Computed values

| crystal | system | theory | d(N_ads–Mo_surf), shortest [angstrom] | longest N-H bond length in the adsorbate [angstrom] |
|---|---|---|---|---|
| N(CH3)2-precovered Mo(321) (3.6 N(CH3)2 per nm²) with adsorbed NH3 | 1.11 nm² of surface per periodic cell | rev-vdW-DF2 | 2.31 | 1.03 |